Calculated properties

transition-state theory on r²SCAN+rVV10 run on rutile SnO₂(110) with 4.7 nm⁻² terminal OH and 4.7 nm⁻² bridging OH, reaction O-[C3H9Si]* + Ru(EtCp)2 → O-Ru(EtCp)* + [C3H9Si]EtCp (Ru(EtCp)2 = bis(ethylcyclopentadienyl)ruthenium) at a full inhibitor layer of (dimethylamino)trimethylsilane (bound by SiMe3(NMe2) + H* → SiC3H9* + C2H7N; 2.3 per nm²), 1.29 nm² cell, gas at 10 Pa (remark: not checked against measurements; from a constrained structure, not a true saddle; sensitive to the slab's thickness; with estimated vibrations) finished: log10 A (s⁻¹), reaction from the adsorbed state, 250 °C = 14.4, lg(k/s⁻¹) for the reaction starting from the adsorbed state, 250 °C = -42.0
rev-vdW-DF2//r²SCAN+rVV10 run on amorphous HfO₂ surface with an OH density of 6.7 nm⁻², (cyclopentadienyl)tris(dimethylamido)zirconium adsorbed on a full inhibitor layer of aniline (bound by aniline + OH* → C6H6N* + H2O; 4.2 per nm²), less one molecule per cell,, 1.19 nm² cell (remark: not checked against measurements; one patch of a glass that a learned potential made) finished: molecular adsorption energy (negative if bound) = -0.69 eV
rev-vdW-DF2//r²SCAN+rVV10 run on bare cubic TaN(100), distorted, reaction RuCpEt(CO)2 → C9H9O2Ru* + H* (by C-H scission, on the surface's metal atoms; RuCpEt(CO)2 = dicarbonyl(cyclopentadienyl)(ethyl)ruthenium), 1.54 nm² cell (remark: not checked against measurements; a structure isn't fully relaxed; its electronic state is in doubt; the ideal slab's distortion is peculiar to this cell) finished: ΔE, separated reactants → adsorbed products = -2.65 eV
rev-vdW-DF2//r²SCAN+rVV10 run on pristine (100) surface of TiN, reaction [C6H4N3]* + Mo(CO)6 → [C6H4N3]Mo(CO)5* + CO at a full inhibitor layer of benzotriazole (bound by benzotriazole → C6H4N3* + ½ H2; 5.0 per nm²), 1.78 nm² cell (remark: not checked against measurements; from a constrained structure, not a true saddle) finished: E_TS − E(separated reactants) = 6.39 eV, ΔE‡ (from the adsorbed state) = 6.70 eV
rev-vdW-DF2//r²SCAN+rVV10 run on clean W(110), tetrakis(dimethylamido)zirconium adsorbed on a full inhibitor layer of butanethiol (bound by BuSH → C4H9S* + ½ H2; 6.1 per nm²), less one molecule per cell,, 1.48 nm² cell (remark: not checked against measurements; the reference layer relaxed to a lower form) finished: molecular adsorption energy (negative if bound) = -0.59 eV
transition-state theory on r²SCAN+rVV10 run on amorphous MoO3 with 4.1 OH per nm² (a model of molybdenum's native oxide), reaction O-H* + Mo(MeCp)(CO)2(NO) → O-Mo(CO)2(NO)* + MeCpH (Mo(MeCp)(CO)2(NO) = dicarbonyl(methylcyclopentadienyl)(nitrosyl)molybdenum), 1.46 nm² cell, gas at 10 Pa (remark: this method missed its lab check on sticking probabilities; a higher saddle may lie on the way; a lower path may exist; a spin crossing wasn't calculated; one patch of a glass that a learned potential made; with estimated vibrations) finished: log10 A (s⁻¹), reaction from the adsorbed state, 250 °C = 12.0, lg(k/s⁻¹) for the reaction starting from the adsorbed state, 250 °C = 0.6
transition-state theory on optB88-vdW//r²SCAN+rVV10 run on hydroxylated m-ZrO₂(1̄11) with 4.5 × 10¹⁴ bridging OH/cm², reaction O-H* + HfCl4 → O-HfCl3* + HCl at a full inhibitor layer of acetic acid (bound by AcOH + OH* → C2H3O2* + H2O; 4.5 per nm²), less one molecule per cell,, 1.33 nm² cell, gas at 10 Pa (remark: not checked against measurements; with estimated vibrations) finished: base-10 logarithm of the per-site net rate in s⁻¹ at 150 °C, assuming no competing reactions = 3.5, base-10 logarithm of the per-site net rate in s⁻¹ at 250 °C, assuming no competing reactions = 4.1, base-10 logarithm of the per-site net rate in s⁻¹ at 350 °C, assuming no competing reactions = 4.1
transition-state theory on HSE06-D3(BJ)//r²SCAN+rVV10 run on amorphous SiO₂ surface with an OH density of 4.1 nm⁻², reaction [C7H5O2]* + MoCl5 → Cl* + [C7H5O2]MoCl4 at a full inhibitor layer of benzoic acid (bound by PhCOOH + OH* → C7H5O2* + H2O; 3.4 per nm²), 1.45 nm² cell, gas at 10 Pa (remark: not checked against measurements; one patch of a glass that a learned potential made; the slab has a lower form; with estimated vibrations) finished: activation energy of the reaction from the adsorbed state, from the local Arrhenius slope at 400 °C = 2.28 eV, lg(k/s⁻¹) for the reaction starting from the adsorbed state, 400 °C = -4.9, log10 of the rate constant of the reverse reaction in s⁻¹ at 400 °C = -6.1, Arrhenius activation energy of the gaseous product's desorption step, 400 °C = 1.01 eV, lg(k_des/s⁻¹) for gaseous product desorption, T = 400 °C = 11.0, log10 of the probability of reaction per gas-surface collision at 400 °C = -16.3
transition-state theory on r²SCAN+rVV10 run on Si0.5Ge0.5(100), with OH on each dimer's Si and H on its Ge, on alternate sides of the row, reaction Ge-H* + Hf(NMe2)4 → Ge-Hf(NMe2)3* + HNMe2 (Hf(NMe2)4 = tetrakis(dimethylamido)hafnium), 1.22 nm² cell, gas at 10 Pa (remark: this method missed its lab check on sticking probabilities; one random arrangement of the alloy; with estimated vibrations) finished: log10 A (s⁻¹), reaction from the adsorbed state, 250 °C = 13.1, lg(k/s⁻¹) for the reaction starting from the adsorbed state, 250 °C = 7.2
transition-state theory on r²SCAN+rVV10 run on clean Ru(0001), reaction [C5H6O2]H* + HfCpCl3 → [C5H6O2]Hf(C5H5)Cl2* + HCl (HfCpCl3 = trichloro(cyclopentadienyl)hafnium) at a full inhibitor layer of acetylacetone (enol) (bound by Hacac → C5H7O2* + ½ H2; 2.5 per nm²), 1.57 nm² cell, gas at 10 Pa (remark: not checked against measurements; from a constrained structure, not a true saddle; the products lie above the transition state; with estimated vibrations) finished: lg(k/s⁻¹) for the reaction starting from the adsorbed state, 250 °C = 7.0
r²SCAN+rVV10 run on 4H-SiC(0001) with 1 ML of OH (one atop each surface Si), tetrakis(ethylmethylamido)hafnium adsorbed, 1.80 nm² cell (remark: not checked against measurements; on the hexagonally stacked one of this polytype's two terraces) finished: molecular adsorption energy (negative if bound) = -0.82 eV
transition-state theory on rev-vdW-DF2//r²SCAN+rVV10 run on germanium (100) surface, 2×1 dimer reconstruction, with one hydrogen atom on each dimer atom, MoCl5 adsorbed, 1.28 nm² cell (remark: not checked against measurements; an electron probably moves on adsorption) finished: activation energy of non-dissociative desorption at 250 °C (Arrhenius) = 0.76 eV, log10 of the rate coefficient for molecular desorption in s⁻¹ at 150 °C = 7.9, log10 of the rate coefficient for molecular desorption in s⁻¹ at 250 °C = 9.6, log10 of the rate coefficient for molecular desorption in s⁻¹ at 350 °C = 10.8, log10 of the rate coefficient for molecular desorption in s⁻¹ at 450 °C = 11.6
r²SCAN+rVV10 run on clean Cu(111), (2,4-dimethylpentadienyl)(ethylcyclopentadienyl)ruthenium adsorbed on a full inhibitor layer of butanethiol (bound by BuSH → C4H9S* + ½ H2; 6.1 per nm²), 1.48 nm² cell finished: minimum interatomic distance between Ru of the adsorbed molecule and H of the inhibitor layer = 3.11 angstrom, precursor Ru height relative to the top of the undisturbed layer (highest heavy atom) = 4.0 angstrom, net Bader charge on the adsorbed molecule = 0.01 e
ωB97M-V//r²SCAN+rVV10 run on amorphous Si₃N₄ bearing 4.3 fluorine atoms and 4.3 NH groups per square nanometer, reaction N-H* + Ru(dmbd)(CO)3 → N-Ru(CO)3(dmbd·H)* (Ru(dmbd)(CO)3 = tricarbonyl(2,3-dimethylbutadiene)ruthenium), 1.16 nm² cell (remark: r2SCAN+rVV10 missed its lab check on barriers; its edge-sharing tetrahedra may be unusually reactive; one patch of a glass that a learned potential made; the slab has a lower form) finished: ΔE‡ (from the adsorbed state) = 2.34 eV, E_TS − E(separated reactants) = 1.46 eV
r²SCAN+rVV10 run on hydroxyl-covered hexagonal La₂O₃(0001) (OH coverage 10.0 nm⁻²), reaction Ru(tmm)(CO)3 → RuC7H6O3* (in which the surface's O-H bond parts; Ru(tmm)(CO)3 = tricarbonyl(trimethylenemethane)ruthenium), 1.20 nm² cell (remark: this method missed its lab check on barriers; the slab has a lower form; the surface has many forms, and lower ones may exist) finished: E_TS − E(separated reactants) = -0.19 eV
transition-state theory on r²SCAN+rVV10 run on clean Co(0001), reaction Ru(tmm)(CO)3 → C7H5O3Ru* + H* (by C-H scission; Ru(tmm)(CO)3 = tricarbonyl(trimethylenemethane)ruthenium) at a full inhibitor layer of ethanol (bound by EtOH → C2H5O* + ½ H2; 5.4 per nm²), less one molecule per cell,, 1.47 nm² cell, gas at 10 Pa (remark: not checked against measurements; from a constrained structure, not a true saddle; the inhibitors move aside, over an unknown barrier; the reference layer relaxed to a lower form; the top may be a constrained point on the way into the layer; with estimated vibrations) finished: log10 A (s⁻¹), reaction from the adsorbed state, 250 °C = 12.8, lg(k/s⁻¹) for the reaction starting from the adsorbed state, 250 °C = 4.3, log10 of the rate constant of the reverse reaction in s⁻¹ at 250 °C = 10.6, log10 of the probability of reaction per gas-surface collision at 250 °C = -9.3
r²SCAN+rVV10 run on wurtzite CoO(0001) with 5.7 bridging OH per nm² (a model of cobalt's native oxide), MoO2Cl2 adsorbed on a full inhibitor layer of butylphosphonic acid (bound by BuPO3H2 → PC4H10O3* + H*; 2.8 per nm²), less one molecule per cell,, 1.40 nm² cell (remark: not checked against measurements; includes a rearrangement of the surface) finished: molecular adsorption energy (negative if bound) = -2.20 eV
transition-state theory on optB88-vdW//r²SCAN+rVV10 run on bare NiAl(110), tricarbonyl(trimethylenemethane)ruthenium adsorbed, 0.92 nm² cell (remark: not checked against measurements; the adsorbed molecule has a nearly broken bond) finished: activation energy of non-dissociative desorption at 250 °C (Arrhenius) = 1.07 eV, log10 of the rate coefficient for molecular desorption in s⁻¹ at 150 °C = 6.7, log10 of the rate coefficient for molecular desorption in s⁻¹ at 250 °C = 9.2, log10 of the rate coefficient for molecular desorption in s⁻¹ at 350 °C = 10.8, log10 of the rate coefficient for molecular desorption in s⁻¹ at 450 °C = 11.9
r²SCAN+rVV10 run on Si(100)-(2×1):OH,H (one pair per dimer, OH confined to one side of the dimer row), reaction Si-H* + RuO4 → Si-(RuO4·H)*, 1.18 nm² cell (remark: not checked against measurements; a structure isn't fully relaxed; its electronic state is in doubt; other bonds change too) finished: ΔE, separated reactants → adsorbed products = -3.47 eV
transition-state theory on r²SCAN+rVV10 run on amorphous WO3 with 4.1 OH per nm² (a model of tungsten's native oxide), carrying the product of O-H* + RuCpEt(CO)2 → O-Ru(C5H5)(CO)2* + C2H6, H2 adsorbed, 1.46 nm² cell, gas at 10 Pa (remark: not checked against measurements; one patch of a glass that a learned potential made; the precursor's own reaction is doubtful) finished: log10(θ) at adsorption-desorption equilibrium for the intact molecule, 250 °C, reactions ignored = -8.2
transition-state theory on r²SCAN+rVV10 run on a-Al₂O₃ (7.2 OH nm⁻²) bearing Ru(chd)(CO)₂* from Ru(chd)(CO)₃ → Ru(chd)(CO)₂* + CO, reaction Ru(chd)(CO)2* + H2 → RuH(CO)2(chd·H)* (and then RuC8H10O2 leaves to the gas), 1.11 nm² cell, gas at 10 Pa (remark: not checked against measurements; one patch of a glass that a learned potential made; the saddle covers only part of the step; the saddle may be that of another motion; the slab has a lower form; with estimated vibrations) finished: log10 A (s⁻¹), reaction from the adsorbed state, 250 °C = 12.1, lg(k/s⁻¹) for the reaction starting from the adsorbed state, 250 °C = 4.6
transition-state theory on rev-vdW-DF2//r²SCAN+rVV10 run on Mo(110)-(2×1)-O (0.5 ML, threefold hollow sites), reaction MoCl5 → MoCl4* + Cl* at a full inhibitor layer of (dimethylamino)trimethylsilane (bound by SiMe3(NMe2) → SiC3H9* + C2H6N*; 1.1 per nm²), 1.82 nm² cell, gas at 10 Pa (remark: not checked against measurements; an upper limit; the inhibitors move aside, over an unknown barrier; with estimated vibrations) finished: log10 of the probability of reaction per gas-surface collision at 400 °C = 0.0